With PBE, we obtain for the point defect In_{As}^× in Ni6InAs in P4/mmm (32-site supercell) an average outward movement of the atoms coordinating the defect site of 0.072 Å and a maximum displacement of a host atom from its unrelaxed position of 0.091 Å.
With PBE+D3(BJ), we obtain for the point defect V_{Te}^× (site 3 of 3) in Hf2SeTe3 in P3m1 (24-site supercell) an average outward movement of the atoms coordinating the defect site of 0.348 Å and a maximum displacement of a host atom from its unrelaxed position of 1.476 Å.
Calculations on the point defect V_{W}^× (site 1 of 2) in W3MoS8 in P-6m2 (36-site supercell) with rVV10 yield an average outward movement of the atoms coordinating the defect site of -0.001 Å and a maximum displacement of a host atom from its unrelaxed position of 0.331 Å.
With PBEsol, we obtain for the point defect V_{Ga}^× (next to 3 N and 1 P) in Ga2NP in R3m (28-site supercell) an average outward movement of the atoms coordinating the defect site of 0.251 Å and a maximum displacement of a host atom from its unrelaxed position of 0.444 Å.
Calculations on the point defect V_{Zr}^× in ZrWC in P3m1 (27-site supercell) with PBEsol yield an average outward movement of the atoms coordinating the defect site of 0.102 Å and a maximum displacement of a host atom from its unrelaxed position of 0.114 Å.
Calculations on the point defect V_{In}^× (site 2 of 3) in In3GaTeSe3 in P3m1 (32-site supercell) with PBE+D3(BJ) yield an average outward movement of the atoms coordinating the defect site of -0.741 Å and a maximum displacement of a host atom from its unrelaxed position of 1.328 Å.
Calculations on the point defect P_{In}^× in InGa2AlP4 in Amm2 (32-site supercell) with r²SCAN yield an average outward movement of the atoms coordinating the defect site of -0.080 Å and a maximum displacement of a host atom from its unrelaxed position of 0.142 Å.
Calculations on the point defect V_{Sn}^× (site 1 of 2) in PdAuSn8 in C2 (30-site supercell) with PBE yield an average outward movement of the atoms coordinating the defect site of 0.102 Å and a maximum displacement of a host atom from its unrelaxed position of 0.203 Å.